DFT (r2SCAN) predicts that RhNiYLa in Amm2 has a Re ε_r at 633 nm wavelength of -1.8 and an imaginary part of the dielectric constant at a wavelength of 633 nm of 24.
DFT (r2SCAN) predicts that ScBaF5 in C2/c has a nearest-neighbour bond length d(Sc–F) of 2.05 Å and a nearest-neighbour bond length d(Ba–F) of 2.65 Å.
r2SCAN+U gives Co2(SO4)3 in R-3c a nearest-neighbour bond length d(S–O) of 1.47 Å and a nearest-neighbour bond length d(Co–O) of 1.97 Å.
DFT (r2SCAN) gives GaBaTeO6 in P-31c a Ba 5d partial density of states at the Fermi level per eV per Ba atom of 0.056, a Ga 4s partial density of states at the Fermi level per eV per Ga atom of 0.00, a Ga 4p partial density of states at the Fermi level per eV per Ga atom of 0.007, a Te 5s partial density of states at the Fermi level per eV per Te atom of 0.001, a Te 5p partial density of states at the Fermi level per eV per Te atom of 0.003 and an O 2p partial density of states at the Fermi level per eV per O atom of 1.00.